DFT results

ordered Sc₀.₇₅In₀.₂₅N [P4/mmm, #123] (uniaxially strained by -1% along [100]) was studied in GGA-PBEsol, where its lowest optical phonon at the zone centre (negative if imaginary) equals 120.7 cm⁻¹.